Computed values

An N atom (in C7H13N2Zr; bonded to 2 H and Zr; donating an H bond to N) of the adsorbed product of the step N-Zr(C5H5)(NMe2)2* + NH3 → N-Zr(C5H5)(NH2)(NMe2)* + HNMe2 (earlier: ZrCp(NMe2)3 binds at N-H and loses NMe2 as HNMe2) on Si3N4(0001) (β phase, NH2: 6.0 nm⁻², NH: 6.0 nm⁻²) (coverage 0.67 per nm²) was studied in r²SCAN+rVV10 (remark: the product may have lower forms), where its smallest bond length d(N–H) equals 1.01 Å, its longest N–H bond length equals 1.02 Å, its N-Zr bond distance equals 2.04 Å, its H···N distance as donor D in D–H···N equals 2.09 Å and its height h above the top non-H atom of the adsorbate-free slab equals 2.2 Å.